First-principles data

Q: What does r2SCAN give for CeMg2Ni9 [R-3m]?
A: The formation energy is -0.24 eV/atom.

Task: estimate the r2SCAN result for Sc12Ni6P [Im-3].
Answer: elastic constant C11 131 GPa, elastic constant C12 57.3 GPa and elastic constant C44 28.4 GPa

Q: What does r2SCAN give for MoGaGe [P3_212]?
A: The Mo 4d partial density of states at the Fermi level per eV per Mo atom is 1.49, the Ga 4s partial density of states at the Fermi level per eV per Ga atom is 0.029, the Ga 4p partial density of states at the Fermi level per eV per Ga atom is 0.15, the Ge 4s partial density of states at the Fermi level per eV per Ge atom is 0.029 and the Ge 4p partial density of states at the Fermi level per eV per Ge atom is 0.12.

Q: What does r2SCAN give for Ti2FeAs [P21/m]?
A: The number of electrons in occupied 4p states per As atom is 4.0 and the DOS-weighted average of E − EF over occupied As 4p states is -4.34 eV.

Task: estimate the r2SCAN+rVV10 result for HfSeS [C2/m].
Answer: shortest Hf–S bond length 2.55 Å and shortest Hf–Se bond length 2.66 Å

Q: What does r2SCAN+U give for AgNiF3 [R-3c]?
A: The effective mass of conduction electrons within the a–b plane is 0.46 m_e and the electron effective mass me* along the c direction is 0.49 m_e.

Task: estimate the r2SCAN result for Au3Zn4 [Immm].
Answer: average QTAIM atomic volume of Au 20.3 Å3 and average QTAIM atomic volume of Zn 11.9 Å3

Q: What does HSE06 give for LiNp4O12 [P-1]?
A: The theoretical bandgap is 2.75 eV.

Task: estimate the r2SCAN result for CeAuGe [P63/mmc].
Answer: electric field gradient Vzz at Ge -5.86 ×10²¹ V/m², Ge-site field-gradient asymmetry parameter 0.00, magnitude of the Ge quadrupole coupling constant 27.8 MHz and highest Ge NQR frequency 4.63 MHz

Q: What does r2SCAN+rVV10 shifted to the HSE06 gap give for Tl3Ac2BiS6 [C2/m]?
A: The zero-frequency electronic refractive index is 2.77, the high-frequency relative permittivity is 7.65, the real refractive index (589 nm) is 3.10, the long-wavelength birefringence is 0.013, the birefringence Δn at 589 nm is 0.050 and the energy at which direct absorption first reaches 1 per micrometre is 2.62 eV.

Task: estimate the r2SCAN result for Al2Sn(BO3)2F2 [I4_1/amd].
Answer: bulk modulus B0 74 GPa

Task: estimate the r2SCAN result for ScZr2Al [P4/mmm].
Answer: number of electrons in occupied 3d states per Sc atom 1.8, DOS-weighted average of E − EF over occupied Sc 3d states -1.30 eV, number of electrons in occupied 4d states per Zr atom 3.2, DOS-weighted average of E − EF over occupied Zr 4d states -1.41 eV, number of electrons in occupied 3p states per Al atom 2.5 and DOS-weighted average of E − EF over occupied Al 3p states -2.16 eV

Q: What does r2SCAN give for AgAuSn6 [R-3]?
A: The ħω_p (intraband, unscreened) is 6.81 eV, the minimum unscreened ħω_p over polarizations is 6.70 eV, the position of the lowest plasmon resonance is 12.54 eV, the −ε1/ε2 at 633 nm is 1.3, the percentage of solar radiation absorbed by an opaque slab is 17 % and the VLT (10 nm film) is 14 %.

Task: estimate the r2SCAN result for V3MoMn2 [P4/mmm].
Answer: V 3d partial density of states at the Fermi level per eV per V atom 0.30, Mo 4d partial density of states at the Fermi level per eV per Mo atom 0.22 and Mn 3d partial density of states at the Fermi level per eV per Mn atom 0.25

Q: What does r2SCAN give for Ho3Ag3Ga8 [Immm]?
A: The number of electrons in occupied 5d states per Ho atom is 2.2, the DOS-weighted average of E − EF over occupied Ho 5d states is -2.91 eV, the number of electrons in occupied 4d states per Ag atom is 9.7, the DOS-weighted average of E − EF over occupied Ag 4d states is -5.70 eV, the number of electrons in occupied 4s states per Ga atom is 1.0 and the DOS-weighted average of E − EF over occupied Ga 4s states is -7.36 eV.

Q: What does r2SCAN give for ZrAu6Al [C2/m]?
A: The Zr 4d partial density of states at the Fermi level per eV per Zr atom is 0.74, the Au 5d partial density of states at the Fermi level per eV per Au atom is 0.065 and the Al 3p partial density of states at the Fermi level per eV per Al atom is 0.25.